Ga3Al2Sb3Bi2 (space group R3m), -1% isotropic strain within the (0001) plane by DFT-PBEsol => cell volume per atom 30 Å3/atom